We ran PBEsol on K on the Zn site in wurtzite ZnO [P63mc, no. 186] (q = -1) and found that its on-site force constant of K (softest direction) is 6.8 eV/Å², its on-site force constant of K (intermediate direction) is 7.0 eV/Å² and its on-site force constant of K (stiffest direction) is 7.0 eV/Å².